When an O atom (bonded to 2 Ga and 1 Zn; 3.16 Å from the defect) at an O vacancy holding two H (charge +2; as one H on metal and a hydroxyl; the missing O was bonded to 2 In and 2 Zn; nearest metals In at 1.9 Å, In at 2.1 Å, Zn at 2.4 Å, Zn at 3.1 Å and Ga at 3.6 Å) in amorphous InGaZnO4 of low density (5.53 g/cm³) is calculated with LAK on r²SCAN geometries (remark: such values missed their lab check; a learned potential made the glass), the electric quadrupole coupling constant C_Q of the O-17 nucleus is 4.71 MHz.